r2SCAN on r2SCAN+rVV10 geometries gives a surface Co atom (bonded to 9 Co, and to N of the adsorbate; 0.3 Å above the adsorbate-free surface's top heavy atom) beside intact adsorbed NEt3 on pristine cobalt (0001) substrate (surface coverage 1.19 nm⁻²) a ground-state Bader charge of Co of 0.16 e, a Bader charge of Co with the core hole (hole charge included) of 0.05 e, a Co atomic spin moment (ground state) of 1.89 μB and a spin magnetic moment localised on the cobalt site with the core-level vacancy present of 0.58 μB.
r2SCAN gives an Co atom inserted into amorphous Zn2SiO4 (charge state q = +3, lowest-energy site per supercell, averaged over supercells) (remark: a learned potential made the glass) a q_Bader(Co) of 1.64 e and a total magnetic moment of 4 μB.